formula & symmetry & system & method & remark & result & experiment \\
\hline
CaZrB4 & P6/mmm & - & r2SCAN & - & density of electronic states g(E) within roughly 0.2 eV on either side of the Fermi level 0.258 states/eV per atom; directionally averaged bare plasma frequency 4.309 eV; ω$_{p}$ (basal plane) 4.570 eV; c-axis Drude plasma frequency 3.732 eV; ρ × λ (directional average) 15.38 10⁻¹⁶ Ω m²; basal-plane resistivity scaling figure of merit (ρ$_{0λ}$) 13.83 10⁻¹⁶ Ω m² & - \\
MgLu$_{2}$HfO$_{6}$ & R$\bar{3}$ & - & PET-OMAD-S+D3(BJ) (machine-learned potential) & - & lowest optical phonon frequency at Γ (imaginary shown as negative) 112.3 1/cm; isotropic average of the lattice thermal conductivity tensor at 300 K 5.112 W/m-K; κ$_{ph}$(300 K) perpendicular to the c axis 5.795 W/m-K; c-axis κ$_{lat}$ at 300 K 3.746 W/m-K; Tr(κ$_{L}$)/3 at 300 K with zero isotopic mass variance 5.123 W/m-K & - \\
Pt2CuAl & I4/mmm & - & PET-OMat-S (machine-learned potential) & - & C44 85.54 GPa; Poisson's ratio (Hill) 0.333; polycrystalline longitudinal sound velocity 4.518 km/s; S-wave velocity of the polycrystalline material 2.259 km/s; Debye temperature Θ$_{D}$ from the average sound velocity 312.4 K & - \\
Cu2OSe & I-42d & - & HSE06 & - & density of electronic states g(E) within roughly 0.2 eV on either side of the Fermi level 0.575 states/eV per atom & - \\
TiPtGe & P$\bar{6}$2m & - & r2SCAN & - & density of electronic states g(E) within roughly 0.2 eV on either side of the Fermi level 0.511 states/eV per atom & - \\
LaCuAs & P6$_{3}$/mmc & - & r2SCAN+D3(BJ) & - & density of electronic states g(E) within roughly 0.2 eV on either side of the Fermi level 0.712 states/eV per atom & - \\
RbZnP & P$\bar{6}$m2 & - & LDA & - & calculated lowest direct bandgap 0.765 eV & - \\
Mg$_{2}$Zn$_{2}$S$_{3}$Te & P3m1 & - & LDA & - & cell volume per atom 22.4 Å³/atom & - \\
SrGeP & P4/nmm & - & PBEsol & doubtful: the cell is unstable against strain in DFT & C11 75.03 GPa; C12 49.51 GPa; C13 8.92 GPa; C33 136.6 GPa; C44 -46.65 GPa & - \\
Ca3AsBr3 & Pm-3m & - & MS0 & - & calculated lowest direct bandgap 2.262 eV & - \\
copper(I) tetracyanoborate (CuBC$_{4}$N$_{4}$) & P$\bar{4}$3m & -2.4% equibiaxial strain in (001) & r2SCAN & - & crystal density 1.913 g/cm^3; mean nearest-neighbour (NN) spacing 1.272 Å; shortest C nearest-neighbour distance 1.152 Å; largest C–ligand distance in the first coordination shell 1.152 Å; strain perpendicular to the (001) plane 4.115 % & unstrained CuBC4N4 (P-43m): density 1.94 g/cm³ (experimental density, not X-ray) \\
Ba2PtO4 & Pbam & - & r2SCAN & - & lowest optical phonon frequency at Γ (imaginary shown as negative) 52.10 1/cm & - \\